Calculated properties

## Ga3InAs4 on −0.4%-strained GaAs (cation first)
r²SCAN results
remark: positive if it keeps its carrier in the second material
CBO: -0.232 eV